RPBE gives the (11-20) AuSbTe2 surface (R3m, rhombohedral) (6.2 Å thick layer) (remark: doubtful: it includes the strain energy of another functional's geometry) an E_surf of 0.13 J/m^2. MS2 gives the (11-20) In3PAsSb surface (P3m1, trigonal) (6.5 Å thick layer) (remark: doubtful: it includes the strain energy of another functional's geometry) an E_surf of 0.54 J/m^2. PET-MAD-S 1.6 (machine-learned potential) gives the (11-20) surface of TiNb2MoN4 (P-6m2) (5.8 Å film) an E_surf of 2.71 J/m^2. EAM (force field) gives the (100) NiAgCu2 surface (I-4m2, tetragonal) (5.5 Å thick layer) an E_surf of 1.34 J/m^2. PET-MAD-S 1.6 (machine-learned potential) gives the (101) ThCr2Si2-type BaRu2As2 surface (3.9 Å thick layer) an E_surf of 1.37 J/m^2. DFT-PBE gives the (111) L12 Ni3Pd surface (8.4 Å thick layer) an E_surf of 1.70 J/m^2. PET-OMat-S (machine-learned potential) predicts that the (110) surface of NiH (Fm-3m) (10.5 Å film) has an E_surf of 1.50 J/m^2. DFT-PBE gives the (100) surface of Ti2AlAs (Imm2) (6.9 Å film) an E_surf of 1.43 J/m^2. DFT-PBEsol gives the (11-20) surface of ScAlO3 (R3c) (7.7 Å film) (remark: doubtful: it includes the strain energy of another functional's geometry) an E_surf of 1.81 J/m^2. PET-MAD-S 1.6 (machine-learned potential) predicts that the (100) Ga2AlAs3 surface (I-4m2, tetragonal) (6.1 Å thick layer) has an E_surf of 0.78 J/m^2. DFT-PBEsol predicts that the (100) YFe2Si2 surface (I4/mmm, tetragonal) (3.9 Å thick layer) (remark: doubtful) has an E_surf of 2.41 J/m^2. PET-OMat-S (machine-learned potential) gives the (11-20) Fe2SeTe surface (P-6m2, hexagonal) (6.0 Å thick layer) an E_surf of 0.34 J/m^2. MACE-MPA-0 (machine-learned potential) gives the (100) monoclinic cobalt monogermanide surface (5.7 Å thick layer) an E_surf of 1.69 J/m^2. optB88-vdW predicts that the (110) facet of tin(IV) sulfide (SnS2) (Pa-3, cubic) (6.8 Å thick layer) has an E_surf of 0.11 J/m^2. DFT-PBEsol gives the (11-20) CdZn3O4 surface (P3m1, trigonal) (4.9 Å thick layer) an E_surf of 0.93 J/m^2. MACE-MPA-0 (machine-learned potential) predicts that the (11-20) Ge3C surface (P-6m2, hexagonal) (5.4 Å thick layer) has an E_surf of 0.37 J/m^2. DFT-PBE predicts that the (0001) Mn3Ir surface (P6_3/mmc, hexagonal) (4.0 Å thick layer) (remark: doubtful: it includes the strain energy of another functional's geometry) has an E_surf of 2.77 J/m^2. DFT-PBEsol gives the (001) B20 nickel monosilicide surface (P2_13, cubic) (11.2 Å thick layer) an E_surf of 1.06 J/m^2. DFT-r2SCAN gives the (11-20) CaZn2P2 surface (P-3m1, trigonal) (4.0 Å thick layer) an E_surf of 0.81 J/m^2. DFT-PBE gives the (10-11) facet of germanium triphosphide (GeP3) (R-3m, rhombohedral) (5.1 Å thick layer) (remark: doubtful: it includes the strain energy of another functional's geometry) an E_surf of 0.33 J/m^2. DFT-PBE predicts that the (010) Lu2YN3 surface (Immm, orthorhombic) (4.8 Å thick layer) has an E_surf of 1.04 J/m^2. rVV10 gives the (010) surface of Mg2CdO3 (Immm) (4.4 Å film) (remark: doubtful: it includes the strain energy of another functional's geometry) an E_surf of 0.80 J/m^2. DFT (LDA) gives the (010) GeSiO4 surface (Cmmm, orthorhombic) (9.3 Å thick layer) (remark: doubtful: it includes the strain energy of another functional's geometry) an E_surf of 1.47 J/m^2. DFT-r2SCAN predicts that the (100) surface of stishovite (SiO2) (P42/mnm) (10.6 Å film) has an E_surf of 1.33 J/m^2. Experiment gives SiO2 (amorphous) a mean surface energy of 0.26 J/m² (296 K, total surface energy, anhydrous, heat of solution).